DFT results

Calculations on TiPdAu [I4mm] (-1.5% biaxial strain in the (110) plane, other dimensions held) with DFT (PBEsol) yield a lowest optical phonon at the zone centre (negative if imaginary) of 139.9 cm⁻¹.

Calculations on GeN2Na2 [No. 139] (under biaxial strain of +1.5% in the (100) plane) with HSE06 hybrid DFT yield a lowest optical phonon at the zone centre (negative if imaginary) of 98.91 cm⁻¹.